Computed values

[vdW-DF-cx] RuPt (P4/mmm, no. 123), (110) face, 9.5-Å-thick slab: density of electronic states g(E) within roughly 0.2 eV on either side of the Fermi level = 1.439 states/eV per atom
[DFT-PBEsol] BaVSnF6 (P1), neutral F vacancy (site 5 of 6), 27-atom cell: M_tot per cell = 8 Bohr magnetons, maximum atom-resolved spin moment = 2.015 Bohr magnetons